With r2SCAN meta-GGA, we obtain for Cs2PtTe2 [Immm] a magnetic moment per atom of 0.00 μ_B/atom.

With r2SCAN meta-GGA, we obtain for LaF$_3$ [Pmmn] a magnetic moment per atom of 0.00 μ_B/atom.